Calculations on the reaction CH3OH* → CH2OH* + H* on Rh(211) precovered with 1.7 (Cp) per nm² (1.78 nm² cell) with r2SCAN+rVV10//rev-vdW-DF2 (remark: the same calculation in rev-vdW-DF2 missed its lab check on clean surfaces' barriers; the search may have missed a lower arrangement of the layer; the slab's lower magnetic state isn't used; the clean surface's cell may differ in width) yield an E$_{TS}$(covered) − E$_{TS}$(clean), both relative to the gas phase of 0.17 eV.
With rev-vdW-DF2, we obtain for the reaction Ir(C2H4)2(acac)* + O* → Ir(CH3C(O)CC(CH3)O)(C2H4)2* + OH* on Ir(111) precovered with 7.4 O per nm² (1.61 nm² cell, acac: acetylacetonate) (remark: this method missed its lab check on clean surfaces' barriers; the clean surface's cell may differ in width) an E$_{TS}$(covered) − E$_{TS}$(clean), both relative to the gas phase of 1.46 eV.
Calculations on the reaction O2* → 2 O* on Ru(10-15) precovered with 2.4 Me-amd per nm² (1.69 nm² cell, Me-amd: N,N'-dimethylacetamidinate) with optB88-vdW//rev-vdW-DF2 (remark: the same calculation in rev-vdW-DF2 missed its lab check on clean surfaces' barriers; the clean surface's cell may differ in width) yield an E$_{TS}$(covered) − E$_{TS}$(clean), both relative to the gas phase of 0.50 eV.
With rev-vdW-DF2, we obtain for the reaction Cu(dmap)2* → Cu(dmap)* + dmap* on Al-terminated θ-CuAl2(001) precovered with 21.9 Cu per nm² (1.83 nm² cell, dmap: 1-dimethylamino-2-propoxide) (remark: this method missed its lab check on clean surfaces' barriers; the layer has a lower arrangement that the search missed; the saddle has no imaginary mode on a rigid slab; the layer rearranges into a lower form than its reference; the layer is metastable; the clean surface was searched harder than the layer; the clean surface's value is doubtful) an E$_{TS}$(covered) − E$_{TS}$(clean), both relative to the gas phase of 0.76 eV.
Calculations on the reaction Co(cyclo[C(CHCH3)CHCHCHCH])(EtCp)* → Co(EtCp)* + cyclo[C(CHCH3)CHCHCHCH]* on Si-terminated CoSi2(111) precovered with 16.1 Si per nm² (1.49 nm² cell) with optB88-vdW//rev-vdW-DF2 (remark: the same calculation in rev-vdW-DF2 missed its lab check on clean surfaces' barriers; DFT didn't follow the whole path; the clean surface's cell may differ in width; the clean surface's value is doubtful) yield an E$_{TS}$(covered) − E$_{TS}$(clean), both relative to the gas phase of -0.33 eV.
With RPBE//rev-vdW-DF2, we obtain for the reaction TiF4* + Al* → TiF3* + AlF* on Al-terminated γ-TiAl(110) precovered with 17.5 Al per nm² (1.37 nm² cell) (remark: the clean surface's value is doubtful; the barrier may be too low, as DFT didn't follow the whole path) an E$_{TS}$(covered) − E$_{TS}$(clean), both relative to the gas phase of 1.09 eV.
With r2SCAN+rVV10//rev-vdW-DF2, we obtain for the fragmentation of surface-bound Si$_3$H$_8$ into SiH$_3$SiH$_2$ and SiH$_3$ adsorbates on Si-terminated Mo$_3$Si(110) after preadsorption of 8.9 × 10¹⁴ Cl atoms/cm² (1.35 nm² cell) (remark: the same calculation in rev-vdW-DF2 missed its lab check on clean surfaces' barriers; the layer rearranges into a higher form than its reference, and a lower one may exist; DFT didn't follow the whole path; it binds differently on the clean surface) an E$_{TS}$(covered) − E$_{TS}$(clean), both relative to the gas phase of 3.75 eV.
Calculations on the loss of one H atom from adsorbed CH$_3$CH(CH$_3$)OH to the Mo(110) surface, leaving CH$_3$C(CH$_3$)OH* and H*, at a C$_6$H$_6$ precoverage of 1.7 per nm² (1.75 nm² cell) with RPBE//rev-vdW-DF2 (remark: the clean surface's cell may differ in width) yield an E$_{TS}$(covered) − E$_{TS}$(clean), both relative to the gas phase of 0.40 eV.
Calculations on the reaction Ti(CH3)2Cp2* → Ti(cyclo[CCHCHCHCH])(CH3)2(Cp)* + H* on Si-terminated C54-TiSi2(111) precovered with 7.7 CH3 per nm² (1.82 nm² cell) with RPBE//rev-vdW-DF2 (remark: the surface itself rearranges; the clean surface was searched harder than the layer) yield an E$_{TS}$(covered) − E$_{TS}$(clean), both relative to the gas phase of 2.25 eV.
With r2SCAN+rVV10//rev-vdW-DF2, we obtain for the reaction Ni(CH2CHCH2)(Cp)* → Ni(cyclo[CCHCHCHCH])(CH2CHCH2)* + H* on Ni/Si-terminated NiSi(111) precovered with 7.8 Ni per nm² (1.16 nm² cell) (remark: the same calculation in rev-vdW-DF2 missed its lab check on clean surfaces' barriers; it binds differently on the clean surface) an E$_{TS}$(covered) − E$_{TS}$(clean), both relative to the gas phase of -2.56 eV.
With RPBE//rev-vdW-DF2, we obtain for the reaction AlH3(N(CH3)3)* → AlH3* + N(CH3)3* on Al-terminated Al3Ta(110) precovered with 5.7 I per nm² (1.4 nm² cell) (remark: the surface itself rearranges; the layer rearranges into a higher form than its reference, and a lower one may exist; only an estimate, as no saddle converged; it binds differently on the clean surface) an E$_{TS}$(covered) − E$_{TS}$(clean), both relative to the gas phase of 0.90 eV.
Calculations on the dissociative step Si$_2$H$_6$* → 2 SiH$_3$* on the Si-terminated NbSi$_2$(10-12) slab precovered to 13.7 Si nm⁻² (1.53 nm² cell) with r2SCAN+rVV10//rev-vdW-DF2 (remark: the same calculation in rev-vdW-DF2 missed its lab check on clean surfaces' barriers; the layer has a lower arrangement that the search missed; it binds differently on the clean surface; the clean surface's value is doubtful) yield an E$_{TS}$(covered) − E$_{TS}$(clean), both relative to the gas phase of 1.27 eV.
With RPBE//rev-vdW-DF2, we obtain for the reaction SiH2Cl2* → SiHCl2* + H* on Co/Si-terminated CoSi(100) precovered with 3.4 CO per nm² (1.17 nm² cell) (remark: the clean surface's value is doubtful) an E$_{TS}$(covered) − E$_{TS}$(clean), both relative to the gas phase of 0.03 eV.
Calculations on the reaction SiH$_2$I$_2$* → SiH$_2$I* + I* on Si-terminated IrSi(011) (axes b < a < c) precovered with 5.1 F per nm² (1.57 nm² cell) with optB88-vdW//rev-vdW-DF2 (remark: the same calculation in rev-vdW-DF2 missed its lab check on clean surfaces' barriers; the clean surface's value is doubtful) yield an E$_{TS}$(covered) − E$_{TS}$(clean), both relative to the gas phase of 0.20 eV.
Calculations on the reaction SiH3N(CH3)2* → SiH2N(CH3)2* + H* on Si-terminated MnP-type RhSi(011) (axes b < a < c) precovered with 3.8 CH2CHCH2 per nm² (1.58 nm² cell) with r2SCAN+rVV10//rev-vdW-DF2 (remark: the same calculation in rev-vdW-DF2 missed its lab check on clean surfaces' barriers; the layer has a lower arrangement that the search missed; the layer rearranges into a higher form than its reference, and a lower one may exist) yield an E$_{TS}$(covered) − E$_{TS}$(clean), both relative to the gas phase of 1.08 eV.
Calculations on the reaction Ni(CH2CHCH2)(Cp)* → Ni(cyclo[CCHCHCHCH])(CH2CHCH2)* + H* on Al/Ni-terminated NiAl(110) precovered with 22.4 Ni per nm² (0.94 nm² cell) with optB88-vdW//rev-vdW-DF2 (remark: the same calculation in rev-vdW-DF2 missed its lab check on clean surfaces' barriers; the barrier may be too high, as the path starts above the reactants' lowest state; only an estimate, as no saddle converged; it binds differently on the clean surface) yield an E$_{TS}$(covered) − E$_{TS}$(clean), both relative to the gas phase of -2.30 eV.
Calculations on the elementary step MoBr$_4$* → MoBr$_3$* + Br* on tetragonal MoSi$_2$(112) (Si termination) with CH$_3$ pre-adsorbed at 6.5 per nm² (1.24 nm² cell) with r2SCAN+rVV10//rev-vdW-DF2 (remark: the same calculation in rev-vdW-DF2 missed its lab check on clean surfaces' barriers; the layer has a lower arrangement that the search missed; the surface itself rearranges; the layer rearranges into a higher form than its reference, and a lower one may exist; may include a further rebuilding of the surface; it binds differently on the clean surface) yield an E$_{TS}$(covered) − E$_{TS}$(clean), both relative to the gas phase of 3.80 eV.
With RPBE//rev-vdW-DF2, we obtain for the reaction Ni(CH2CHCH2)(Cp)* → Ni(CH2CHCH)(Cp)* + H* on Ni-terminated δ-Ni2Si(100) (axes b < a < c) precovered with 5.7 CH3 per nm² (1.05 nm² cell) (remark: the layer rearranges into a higher form than its reference, and a lower one may exist; it binds differently on the clean surface) an E$_{TS}$(covered) − E$_{TS}$(clean), both relative to the gas phase of 3.16 eV.
Calculations on the reaction Si2Cl6* → 2 SiCl3* on Si-terminated PtSi(011) (axes b < a < c) precovered with 5.7 Cl per nm² (1.58 nm² cell) with RPBE//rev-vdW-DF2 (remark: the layer rearranges into a higher form than its reference, and a lower one may exist; a lower path, on which other bonds change too, may exist; the clean surface's value is doubtful; it binds differently on the clean surface) yield an E$_{TS}$(covered) − E$_{TS}$(clean), both relative to the gas phase of 5.26 eV.
With RPBE//rev-vdW-DF2, we obtain for the reaction TaI5* + Si* → TaI4* + SiI* on Si-terminated TaSi2(10-12) precovered with 11.8 Si per nm² (1.53 nm² cell) (remark: the barrier may be too high, as the path starts above the reactants' lowest state; the surface itself rearranges; the clean surface was searched harder than the layer) an E$_{TS}$(covered) − E$_{TS}$(clean), both relative to the gas phase of 0.80 eV.
With RPBE//rev-vdW-DF2, we obtain for the reaction SiH$_2$I$_2$* → SiHI$_2$* + H* on Ru/Si-terminated CsCl-type RuSi(110) precovered with 5.1 I per nm² (0.97 nm² cell) (remark: it binds differently on the clean surface; the clean surface's value is doubtful) an E$_{TS}$(covered) − E$_{TS}$(clean), both relative to the gas phase of 2.35 eV.
Calculations on the dissociative step Si$_2$Cl$_6$* → 2 SiCl$_3$* on the Si-terminated NiSi$_2$(111) slab precovered to 15.6 Si nm⁻² (1.15 nm² cell) with RPBE//rev-vdW-DF2 (remark: a lower path, on which other bonds change too, may exist; only an estimate, as no saddle converged; the clean surface's value is doubtful; further bonds break past the saddle; it binds differently on the clean surface) yield an E$_{TS}$(covered) − E$_{TS}$(clean), both relative to the gas phase of 1.44 eV.
Calculations on the reaction Al(CH3)3* → Al(CH3)2* + CH3* on Al/Rh-terminated RhAl(110) precovered with 3.0 PF3 per nm² (1.01 nm² cell) with RPBE//rev-vdW-DF2 (remark: the clean surface's value is doubtful) yield an E$_{TS}$(covered) − E$_{TS}$(clean), both relative to the gas phase of 0.88 eV.